unsupported (110) nanosheet comprising 8 cationic layers of orthorhombic Pca21-ZrO2, polar axis [001], H2O-covered surfaces (1 H2O/37 Å² each); r2SCAN on r2SCAN+rVV10 geometries (remark: not checked against measurements); total energy referenced to the bulk monoclinic (P21/c) crystal and isolated H2O molecules at T = 0 K: 269.1 meV per cation; E_rel of the parent crystal (reference: bulk monoclinic P21/c): 50.0 meV per cation
freestanding Hf0.5Zr0.5O2 membrane with (112) faces and 8 cation layers, derived from the tetragonal P42/nmc polymorph, 3.6 x 3.6 x 5.2 Å reference cell for hkl, interleaved Hf and Zr planes, top and bottom surfaces each with 1 H2O adsorbed per 37 Å² cell; one-shot HSE06 on r2SCAN+rVV10 orbitals and geometries (remark: not checked against measurements; it may have no barrier to the lower form; only metastable); total energy referenced to the bulk monoclinic (P21/c) crystal and isolated H2O molecules at T = 0 K: 290.4 meV per cation